Cu₄Al₄(SO₄)₇(SeO₄) [Cm]; r²SCANh; E_form -1.7 eV atom⁻¹
BaMg₁₁Al [C2/m], (1 1 -1) slab; r²SCAN; surface energy σ 0.7 J/m²
Cu₂MgGeSe₄ [I-42m]; HSE06+D3; computed band gap 1.4 eV
La7YNb24O72 [P1]; r²SCAN; volume per atom 14 Å3/atom